First-principles data

With PBEsol, we obtain for MoRh3Al2 in P4/mmm an elastic stiffness c33 of 354.4 GPa, an elastic stiffness c44 of 159.6 GPa, a Poisson's ratio (Hill) of 0.263, a longitudinal wave speed c_L in a polycrystal of 6.681 km/s, a polycrystalline shear wave velocity of 3.788 km/s and a Debye temperature from elastic constants of 526.8 K.

With AM05, we obtain for Ti6Al3C2N in Cm (+2.4% biaxial strain parallel to (010)) a density of states within about 0.4 eV of the Fermi energy of 0.470 states/eV per atom, an E_strain of 16.42 meV atom⁻¹ and a ⟨σ_∥⟩ (tension positive) of 7.690 GPa.

With PBEsol, we obtain for MgZnP in C2/m a G_Hill of 26.02 GPa, a VRH-averaged elastic modulus E of 68.90 GPa, a Poisson's ratio (Hill) of 0.324, a longitudinal wave speed c_L in a polycrystal of 5.205 km/s, a polycrystalline shear wave velocity of 2.656 km/s and a Debye temperature from elastic constants of 337.4 K.

With PET-OMat-S (machine-learned potential), we obtain for In2Ga2AlSb5 in R3m a heat of formation of -0.11 eV per atom.

With TASK, we obtain for SnBiF5 in C2/c (remark: doubtful) a conduction-band effective mass of 0.57 m_0.

With SevenNet-0 (machine-learned potential), we obtain for ScTi2RuN in I4/mcm a heat of formation of -0.99 eV per atom.

With r2SCAN, we obtain for Sr3Sc2O5S in P4/mmm (+2.25% biaxial strain in the (001) plane, other dimensions held) an E_strain of 13.88 meV atom⁻¹ and a ⟨σ_∥⟩ (tension positive) of 5.769 GPa.

With PBEsol, we obtain for ScZrTi2Bi2 in I4mm a volume per atom of 21.3 A^3/atom.

Calculations on yttrium dicarbide (YC2) in P6/mmm with MACE-MPA-0 (machine-learned potential) yield a softest optical mode frequency at q = 0 (negative if unstable) of -374.6 cm-1.

Calculations on LiGaSeS in I2_12_12_1 with r2SCAN (remark: without LO-TO splitting) yield a highest optical phonon frequency at Γ of 361 cm-1.

With r2SCAN, we obtain for Ti3SnO8 in C222 a density ρ of 4.470 g/cm^3, a mean nearest-neighbour (NN) spacing of 1.944 angstrom, a lattice constant a of 5.405 angstrom, a lattice parameter b of 9.921 angstrom, a cell parameter along the c axis of 5.408 angstrom and an average distance from Ti to its 6 nearest neighbors of 1.966 angstrom.

Calculations on Sn2GeSi5 in R3m with PBEsol yield a G_Hill of 39.63 GPa, a VRH-averaged elastic modulus E of 100.2 GPa, an elastic stiffness c11 of 122.5 GPa, an elastic stiffness c12 of 46.95 GPa, an elastic stiffness c13 of 36.94 GPa and an elastic stiffness c33 of 150.0 GPa.